Computed values

Crystal  Space group  Method  Result  measured
monoclinic AmFr4O5  C2  DFT (r2SCAN)  electron mass (at 20° from [101]) 10 m_e; electron mass (at 6° from [10−1]) 44 m_e  -
monoclinic C6H8CdCl2N2  P2_1/m  r2SCAN+rVV10  electron mass (along b) 0.55 m_e; electron mass (at 2° from the normal to the bc plane) 0.84 m_e; electron mass (at 2° from c) 1.9 m_e  -
2H-MoSe2  -  r2SCAN+rVV10  electron mass (in the ab plane) 0.77 m_e; electron mass (along c) 0.59 m_e  MoSe2 (P63/mmc): electron mass = 0.8 m_e (monolayer)
monoclinic EuCs3F7  Cm  DFT (r2SCAN)  electron mass (at 11° from [101]) 22 m_e; electron mass (along b) 28 m_e  -
beta-SnSe  Cmcm  r2SCAN+rVV10  electron mass (along b) 0.073 m_e; electron mass (along c) 0.76 m_e; electron mass (along a) 1.4 m_e  -
Ag2H2P2O7  Fddd  DFT (r2SCAN)  electron mass (along a) 0.48 m_e; electron mass (along c) 0.51 m_e; electron mass (along b) 0.53 m_e  -
tetragonal Cr2CdAcO8  I-4m2  r2SCAN+U  electron mass (in the ab plane) 2.2 m_e; electron mass (along c) 2.5 m_e  -
KFe(HPO3)2  P63mc  r2SCAN+U  electron mass (in the ab plane) 4.6 m_e  -
orthorhombic MgAgCsS2  Cmme  r2SCAN+rVV10  electron mass (along c) 0.40 m_e; electron mass (along b) 0.45 m_e; electron mass (along a) 0.52 m_e  -
NaRhSe2  P-3m1  DFT (r2SCAN)  electron mass (in the ab plane) 0.30 m_e; electron mass (along c) 0.45 m_e  -
Tl3Sr2UTe6  C2/m  r2SCAN+rVV10  electron mass (at 4° from a) 2.9 m_e; electron mass (along b) 3.8 m_e; electron mass (at 4° from the normal to the ab plane) 23 m_e  -
monoclinic Ag2BaSiSeS3  Cm  DFT (r2SCAN)  electron mass (at 6° from the normal to the ab plane) 0.21 m_e; electron mass (along b) 0.22 m_e; electron mass (at 6° from a) 0.35 m_e  -
rhombohedral Y3CeTl4S8  R-3m  r2SCAN+rVV10  electron mass (in the ab plane) 1.7 m_e; electron mass (along c) 0.85 m_e  -
monoclinic libethenite (Cu2PO5H)  -  DFT (r2SCAN)  electron mass (at 3° from c) 5.7 m_e; electron mass (along b) 16 m_e; electron mass (at 3° from the normal to the bc plane) 25 m_e  -
CsAsH2  Pmmn  r2SCAN+rVV10  electron mass (along c) 0.44 m_e; electron mass (along a) 0.56 m_e; electron mass (along b) 1.3 m_e  -
SrYAgTeSe2  Cmcm  r2SCAN+rVV10  electron mass (along a) 0.37 m_e; electron mass (along c) 1.3 m_e; electron mass (along b) 2.2 m_e  -
orthorhombic InKSe  Cmcm  r2SCAN+rVV10  electron mass (along c) 0.045 m_e; electron mass (along a) 1.1 m_e; electron mass (along b) 1.5 m_e  -
orthorhombic TiZn2ON2  Cmc2_1  DFT (r2SCAN)  electron mass (along c) 0.78 m_e; electron mass (along a) 2.0 m_e; electron mass (along b) 2.6 m_e  -
monoclinic AgYBaO3  P2_1/m  DFT (r2SCAN)  electron mass (at 17° from c) 0.56 m_e; electron mass (along b) 0.89 m_e; electron mass (at 17° from the normal to the bc plane) 1.2 m_e  -
MgCoAs2O7  P21/c  r2SCAN+U  electron mass (at 8° from the normal to the ab plane) 0.41 m_e; electron mass (at 8° from a) 0.44 m_e; electron mass (along b) 0.53 m_e  -
triclinic CsNH2  P1  DFT (r2SCAN)  electron mass (at 9° from [110]) 0.46 m_e; electron mass (across that direction) 0.41 m_e  -
tetragonal ZnK3Br5  I4/mcm  r2SCAN+rVV10  electron mass (in the ab plane) 0.43 m_e; electron mass (along c) 0.38 m_e  -
triclinic C8H16Mn3N6O16  P-1  r2SCAN+U+rVV10  electron mass (at 17° from [10−1]) 4.8 m_e; electron mass (at 13° from [101]) 8.4 m_e; electron mass (at 5° from b) 31 m_e  -
monoclinic Bi2Ba3Se6  C2/m  r2SCAN+rVV10  electron mass (along b) 0.17 m_e; electron mass (along a) 1.3 m_e  -
rhombohedral In2O3  R3m  DFT (r2SCAN)  electron mass (in the ab plane) 0.19 m_e; electron mass (along c) 0.18 m_e  In2O3 (Ia-3): electron mass = 0.3 m_e (density-of-states), electron mass = 0.3 m_e (crystalline)
rhombohedral LaCaNS  R3m  DFT (r2SCAN)  electron mass (in the ab plane) 0.66 m_e; electron mass (along c) 0.59 m_e  -
trigonal Cm2O2Se  P-3m1  DFT (r2SCAN)  electron mass (in the ab plane) 0.82 m_e; electron mass (along c) 0.64 m_e  -
monoclinic CdAg2SiSe3S  Cm  r2SCAN+rVV10  electron mass (along b) 0.14 m_e; electron mass (at 15° from the normal to the bc plane) 0.15 m_e; electron mass (at 15° from c) 0.19 m_e  -
Na3BiPu2Te6  C2/m  r2SCAN+rVV10  electron mass (along b) 16 m_e; electron mass (at 2° from a) 22 m_e  -
triclinic C7H12ClCuN5O6  P-1  r2SCAN+rVV10  electron mass (at 17° from [1−1−1]) 20 m_e  -
monoclinic NiAgNa2F6  P2_1/c  r2SCAN+U  electron mass (along b) 0.91 m_e; electron mass (along a) 2.7 m_e  -
Tl4CrI6  P4/mnc  r2SCAN+U+rVV10  electron mass (in the ab plane) 1.3 m_e; electron mass (along c) 0.56 m_e  -